Simulation summary

compound & space group & system & theory & E_ZPL (hole capture, initial charge -1) [eV] & relaxation energy E_rel (hole capture, initial charge -1) [eV] & mean phonon energy of the q → q + 1 hole-capture transition with q = -1 [meV] & lower bound on the Huang–Rhys factor S for hole capture in charge state -1 & classical NMP hole-capture barrier (initial charge state -1) [eV] & luminescence peak if a centre of charge -1 captures a hole radiatively [eV] \\
\hline
NbS3 (niobium trisulfide) & P2_1/c & N substituting for S, at (0.13, 0.07, 0.92) on a 4e lattice site & r2SCAN+rVV10 with HSE06 band edges & 0.93 & 0.33 & 34 & 9.8 & 0.26 & 0.59 \\